{"formula": "TiNI* decomposition to TiI* + N* on the mixed N–Ti termination of TiN(100)", "xc": "optB88-vdW//rev-vdW-DF2", "remark": "the same calculation in rev-vdW-DF2 missed its lab check", "barrier height from the adsorbed reactant to the transition state [eV]": 3.19}
{"formula": "third transition state in the aqueous cleavage of the Si-N bond of SiH(NH2)2-NHSiH3 (a cluster model of hydrogen-rich nitride or polysilazane) by HF", "case": "3 further explicit waters, etchant at 1 mol/L, associative path; at this point: Si-O forms and H transfer", "xc": "B3LYP-D4/C-PCM", "d(Si–N) for the bond to the leaving group [Å]": 1.730, "imaginary frequency magnitude [cm^-1]": 70, "d(Si–O) of the forming bond [Å]": 2.908, "angle between the incoming and leaving groups at the reaction center [°]": 173}
{"formula": "zircon-type HfSiO4", "case": "point defect In_Si", "xc": "DD-RSH-CAM", "remark": "this charge state isn't settled", "nearest-neighbour distance dNN of In (neighbour: O), charge -3 [Å]": 2.06, "off-center distance of the In dopant, charge state -3 [Å]": 0.63}
{"formula": "NO adsorbed on N-terminated ε-TaN(10-11)", "xc": "rev-vdW-DF2", "change in zero-point energy upon adsorption [eV]": 0.05, "net charge of the adsorbed species by Bader analysis [e]": -1.52, "work function change upon adsorption at one adsorbate per 1.12 nm² [eV]": 0.36, "harmonic ν_max of the adsorbate [cm^-1]": 746}
{"formula": "bare C54-TiSi2(001)", "case": "surface Ti atom (bonded to H and 7 Si, and to C and Ga of the adsorbate; level with the adsorbate-free surface's top heavy atom) beside reacted GaMe3 (split into C2H6Ga (on Si and Ti) and CH3 (on Si and Ti)), coverage 0.64 per nm²", "xc": "PBEsol ΔSCF on r²SCAN+rVV10 geometries", "remark": "its lab check passed, but had no case like this; the thin slab distorts; the surface is metastable, as it has a lower form; its calibration, in a metal, may not carry over; other products may be lower", "EB(Ti 2p3/2) (EF = 0, calibrated to one experimental line) [eV]": 453.82}
{"formula": "hydroxylated α-cristobalite SiO2(101) with 4.9 single silanols per nm²", "case": "reaction O-SiCl3* + H2O + H2O → O-SiCl2(OH)* + HCl + H2O (co-reactant's ligand exchange; following O-H* + SiCl4 → O-SiCl3* + HCl; the grafted Si is bonded to one O of the surface), lateral cell area of 1.63 nm²", "xc": "ωB97M-V//r²SCAN+rVV10 with a CCSD(T) cluster correction", "remark": "r2SCAN+rVV10 missed its lab check on barriers; a higher saddle may lie on the way", "activation energy with respect to the adsorbed reactant [eV]": 0.76, "ΔETS with reactants at infinite separation as reference [eV]": -0.60, "reverse activation barrier with an intermediate as starting state [eV]": 0.53, "overall activation energy, largest rise from any state to a later one, with desorption included [eV]": 1.21}
{"formula": "3C-SiC", "sg": "F-43m", "case": "Ni on C's site, neutral, 1e20 defects/cm³", "xc": "HSE06 (partly with r²SCAN force constants) + T-matrix and Boltzmann transport", "remark": "the same calculation in r2SCAN missed its lab check; from a small supercell, whose images affect the defect strongly", "average phonon-defect relaxation rate 1/τ at 2 THz, force-constant change only [ns⁻¹]": 7.7, "average phonon-defect relaxation rate 1/τ at 3 THz, force-constant change only [ns⁻¹]": 250, "average phonon-defect relaxation rate 1/τ at 4 THz, force-constant change only [ns⁻¹]": 210, "average phonon-defect relaxation rate 1/τ at 6 THz, force-constant change only [ns⁻¹]": 280, "average phonon-defect relaxation rate 1/τ at 8 THz, force-constant change only [ns⁻¹]": 190, "average phonon-defect relaxation rate 1/τ at 12 THz, force-constant change only [ns⁻¹]": 130}
{"formula": "fourth transition state in the aqueous cleavage of the Ge-O bond of Ge(OH)F2-OGe(OH)3 (a cluster model of GeO2) by H2O2 (keeping its O-O bond)", "case": "3 further explicit waters, etchant at 1 mol/L, associative path; at this point: H transfer", "xc": "ωB97M-V/SMD//B3LYP-D4", "Wiberg bond index of the Ge–O bond to the leaving group": 0.46, "IAO net charge q(Ge) of the central atom [e]": 1.76, "IAO atomic charge on the departing O atom [e]": -0.85}
{"formula": "initially bare amorphous InGaZnO4, after adsorbing 1.7 HF per nm²", "case": "1.16 nm² cell", "xc": "r²SCAN+rVV10", "remark": "a rebuilt layer, which a real surface needn't reach; one patch of a glass that a learned potential made", "mean Bader charge before modification of surface O bonded to 1 H of the added atoms [e]": -1.20, "average Bader charge on surface O atoms with 1 added H, after surface modification [e]": -1.24, "mean length of the intact back bonds to Ga, In before the modification (surface O bonded to 1 H of the added atoms) [Å]": 1.865, "mean length of the intact back bonds to Ga, In after the modification (surface O bonded to 1 H of the added atoms) [Å]": 1.939}
{"formula": "WF⁺ + H dissociation pathway of isolated WHF⁺", "xc": "ωB97M-V//ωB97X-D3(BJ)", "remark": "not checked against measurements", "dissociation energy D_0 [eV]": 2.83}
{"formula": "Pca21-phase HfO2 doped with 6.25% Al and 3.12% Ce (cation-site basis) and containing 1.56% compensating O vacancies (O-site basis)", "case": "mechanically free, single SQS configuration Hf29Al2CeO63, uniform polarization flip, spacer layers turn polar and polar layers turn into spacers", "xc": "PBEsol", "remark": "not checked against measurements; another path to the same state is lower", "polarisation switching barrier [meV per formula unit]": 75.1}
{"formula": "amorphous mixed oxide of indium, gallium and zinc in the atomic proportions 4:2:3", "case": "O atom (bonded to 2 In and 1 Ga at 1.83 to 2.14 Å), defect-free quenched configuration #5", "xc": "r2SCAN", "remark": "such values missed their lab check; a learned potential made the glass", "nuclear quadrupole coupling constant C_Q of ¹⁷O [MHz]": 3.78, "EFG tensor asymmetry": 0.29}
{"formula": "OSG (SiCOH) with two methyl groups per three Si atoms (modeled as Si27C18O45H54)", "case": "one Ar atom, at the limiting aperture of a single model cell, centered 1.8 Å from the closest atom of the undeformed glass, with a nearest contact of 2.74 Å from diffusant Ar to network H", "xc": "PBE0-D3(BJ) on r²SCAN+rVV10 geometries", "remark": "not checked against measurements; the glass is a bond-switching model", "activation energy for permeation, from the gas phase to the top of the easiest path through the glass [eV]": 0.11, "diffusion barrier (highest point on the lowest-barrier path through the glass, relative to the lowest-energy site) [eV]": 0.31}
{"formula": "Si0.5Ge0.5(100)-(2×1), with one H on each dimer atom, then modified (H replaced by Cl: 6.5 per nm²)", "case": "recoil ejection of Cl from the surface, outermost Cl coordinated to 1 Ge of the surface, kicked straight out along the normal, lateral cell area 1.22 nm², 0 K", "xc": "r²SCAN molecular dynamics", "remark": "not checked against measurements", "estimated asymptotic outward kinetic energy of Cl for an initial recoil energy of 4.014 eV [eV]": 0.10, "estimated asymptotic outward kinetic energy of Cl for an initial recoil energy of 5.276 eV [eV]": 1.51}
{"formula": "pristine Mo(110)", "case": "surface Mo atom (bonded to 10 Mo, and to O of the adsorbate; 0.1 Å above the adsorbate-free surface's top heavy atom; one of 2 alike) beside intact adsorbed EtOH, 0.89 nm⁻² coverage", "xc": "r²SCAN on r²SCAN+rVV10 geometries", "Mo Bader charge (ground state) [e]": 0.09, "Bader charge on core-ionised Mo, counting the hole's positive charge [e]": -0.33}
{"formula": "molecular N2 interstitial defect in amorphous InZnO (In/Zn = 1/3)", "case": "adjacent to a void, where the charge 0 state is an N2 molecule with one N bound to Zn (2.50 Å) and one bound to no metal, Fermi energy at the conduction band edge, relative to gaseous N2", "xc": "DD-PBE0", "remark": "a learned potential made the glass; not checked against measurements; without dispersion; one site in one model", "energy of formation for charge state 0 [eV]": 1.41}
{"formula": "H at an interstitial site in amorphous Ga-Zn oxide (Ga:Zn = 5:1 at. ratio)", "case": "structure 4, 174 atoms per cell", "xc": "HISS + transition-state theory with r²SCAN prefactors", "remark": "a learned potential made the glass; the activation energy is too high, to judge by measurements", "log10(D [cm²/s]) (q = +1, T = 100 °C)": -23.3, "log10(D [cm²/s]) (q = +1, T = 200 °C)": -18.5, "log10(D [cm²/s]) (q = +1, T = 300 °C)": -15.4, "log10(D [cm²/s]) (q = +1, T = 400 °C)": -13.2}
{"formula": "gaseous MoCl4(NCMe)", "case": "name: (acetonitrile)tetrachloromolybdenum", "xc": "ωB97X-D3(BJ)", "minimum center–ligand bond length r(Mo–Cl) [Å]": 2.248, "longest centre–ligand distance r_max(Mo–Cl) [Å]": 2.275, "distance between Mo and N [Å]": 2.217, "smallest ∠(Cl–Mo–Cl) [°]": 96, "maximum Cl–Mo–Cl valence angle [°]": 119, "minimum Cl-Mo-N angle [°]": 84}
{"formula": "α-Al", "xc": "rev-vdW-DF2", "top of the phonon spectrum, neglecting LO/TO splitting [cm^-1]": 320, "ZPE [eV/atom]": 0.038, "vibrational entropy S_vib(298 K), per mol f.u. [J/(mol K)]": 28.0}
{"formula": "ferroelectric orthorhombic ZrO2", "case": "point defect B_Zr", "xc": "HSE06", "remark": "the carriers may be the host's own; a charge may not be stable; the host's gap may be too narrow; not checked against measurements", "(3+/2+) CTL above the VBM [eV]": 0.64, "(3+/2+) CTL below the CBM [eV]": 4.89}
{"formula": "isolated Ru adatom on Cu(111) whose top layer contains Ag at a fraction of 1/4", "xc": "r²SCAN+rVV10", "remark": "the added element's arrangement is assumed", "adatom–Cu bond length (shortest) at the lowest-barrier diffusion transition state [Å]": 2.31, "adatom z coordinate at the saddle point of the easiest hop, with the clean surface's topmost atom at z = 0 [Å]": 1.60, "Bader charge in the transition state (TS) of the easiest hop [e]": 0.14, "absolute value of the Hirshfeld-projected spin moment on the adatom, easiest-hop TS [μB]": 2.66}
{"formula": "cleavage of chain-like *C6 into 2 *CCC on the (211) facet of Rh", "case": "chain-C6: a chain of bare carbon atoms", "xc": "harmonic transition-state theory on RPBE//rev-vdW-DF2", "lg(k_fwd/s⁻¹) at 200 °C": -1.1, "lg(k_fwd/s⁻¹) at 300 °C": 1.5, "lg(k_fwd/s⁻¹) at 400 °C": 3.3, "log10 of the backward rate constant in site⁻¹ s⁻¹ at 300 °C and unit coverages": -0.2}
{"formula": "GaAs (F-43m) with Sn on 6.25% of the Ga sites (1.4×10²¹ cm⁻³)", "case": "periodic array of neutral dopants, at the undoped r2SCAN lattice, no spin-orbit coupling", "xc": "HSE06 on r²SCAN geometries", "remark": "not checked against measurements", "free-electron-to-donor ratio n/ND": 1, "calculated energy gap of the pure host crystal [eV]": 1.300}
{"formula": "bond-breaking step that turns adsorbed CH3C(CH2)CH2 into adsorbed CH3C(CH)CH2 plus hydrogen adatom on Al/Sc-terminated Al3Sc(111)", "xc": "rev-vdW-DF2", "r(C···H) of the scissile bond in the transition structure [Å]": 1.43, "magnitude of the imaginary vibrational wavenumber at the saddle point, slab kept rigid [cm^-1]": 688, "q_ads(TS), net Bader charge [e]": -1.79, "zero-point vibrational energy correction to the forward reaction barrier [eV]": -0.18}
{"formula": "interstitial H near the interface of SiO2 on the polar faces of GaN", "case": "5.0 Å from interface 1 on the GaN side, Ga-polar GaN(0001)/SiO2, bound to 1 N in the +1 charge state and 3 Ga in the -1 state", "xc": "r2SCAN", "remark": "one site in one model; the same calculation in HSE06 missed its lab check", "thermodynamic charge-state transition energy (+1/-1) from the valence band top of GaN [eV]": 2.24}
{"formula": "Si substituting for Co at the coincidence interface of Si-terminated CoSi2(111) with N-terminated WC-type TaN(0001)", "case": "antisite coverage of 1 per 0.86 nm², lattice matching 7:12 (surface cells), θ = 10.9°, ε(TaN) = -2.2%, -2.2%", "xc": "r2SCAN", "remark": "not checked against measurements; an idealized interface, with no sites tried inside the TaN; a lower structure may exist; the clean interface may be only metastable", "segregation energy at the most stable site, relative to a substitutional site in bulk CoSi2 (negative = favorable segregation) [eV]": -1.04}
{"formula": "gas-phase ion-pair formation e⁻ + RhCp(CO)(py) → RhCp(py)⁻ (rearranged) + CO⁺ + e⁻", "case": "py: pyridine", "xc": "PBE0-D3(BJ)//ωB97X-D3(BJ)", "remark": "not checked against measurements", "thermochemical threshold at 0 K [eV]": 14.94}
{"formula": "a Si dangling bond (backed by three N) near the interface of Si3N4 on the polar faces of GaN", "case": "1.0 Å into the amorphous Si3N4 from interface 2, the N face, (000-1), of GaN against Si3N4, total charge 0, reaction: Si• + H2O → Si-OH + H", "xc": "HSE06", "remark": "one path at one site in one model; the released atom ends up bonded, not free; not checked against measurements", "energy barrier from the initial state to the transition state [eV]": 0.31}
{"formula": "isolated N⁰–Sn⁰ atom pair", "case": "lowest-lying state found, measured from the free-atom dissociation limit", "xc": "scalar-relativistic PBE0", "remark": "not checked against measurements", "E_int at R = 0.15 Å [eV]": 11425.7, "E_int at R = 0.2 Å [eV]": 6650.0, "E_int at R = 0.25 Å [eV]": 4127.2, "E_int at R = 0.3 Å [eV]": 2703.8, "E_int at R = 0.35 Å [eV]": 1866.7, "E_int at R = 0.4 Å [eV]": 1344.8}
{"formula": "LuCuSn", "sg": "P63/mmc", "case": "DFT-r2SCAN optimised crystal structure", "xc": "LAK", "Sharvin conductance per unit area through the (0001) plane [×10¹⁵ S/m²]": 0.222, "Sharvin conductance per unit area through the (10-10) plane [×10¹⁵ S/m²]": 0.336, "Sharvin conductance per unit area through the (11-20) plane [×10¹⁵ S/m²]": 0.344, "Sharvin conductance per unit area through the (10-11) plane [×10¹⁵ S/m²]": 0.331}
{"formula": "InP (F-43m) with Sn on 3.7% of the In sites (7.3×10²⁰ cm⁻³)", "case": "periodic array of neutral dopants, at the undoped r2SCAN+rVV10 lattice, no spin-orbit coupling", "xc": "LAK on r²SCAN geometries", "remark": "not checked against measurements; its carriers are neither clearly free nor bound", "CB group velocity divided by that of the pristine host, corrected for supercell folding and taken at the level one electron per impurity atom would reach": 0.98, "unfolded CB spectral weight at EF assuming 1 e⁻ per dopant [%]": 89, "Sn-derived fraction of the conduction band (CB) at the nominal Fermi level for one electron per impurity [%]": 11, "projection of the pristine host conduction band onto the atom the dopant replaces, at the Fermi energy assuming one electron per dopant [%]": 2.3}
{"formula": "amorphous In-Zn mixed oxide with a molar In-to-Zn ratio of 2:1", "case": "In atom (neighbours O at 2.08, 2.13, 2.13, 2.18, 2.25 and 2.49 Å; nearest metal Zn at 3.09 Å; 5.25 Å from the defect) at an O vacancy (charge +1; the missing O was bonded to 1 In and 2 Zn; nearest metals Zn at 1.8 Å, In at 2.1 Å, Zn at 2.5 Å, In at 3.5 Å and In at 3.5 Å)", "xc": "HSE06 on r²SCAN geometries", "remark": "a learned potential made the glass; this form is never the stable one in HSE06", "s-like net spin within the atom's PAW radius [electrons]": 0.001, "p-orbital spin population in the atom's PAW sphere [electrons]": 0.001, "d-orbital spin population in the atom's PAW sphere [electrons]": 0.000}